Simulation summary

Hg3Mg3SeS5 (P31m); MACE-MPA-0 (machine-learned potential); G_VRH 14.86 GPa; Hill-averaged Young's modulus 40.57 GPa; highest Γ-point phonon frequency of the simulation cell 294.1 cm-1; alloy formation enthalpy from the P3m1 parent compounds HgMgS2 and HgMgSe2 -4.217 meV atom⁻¹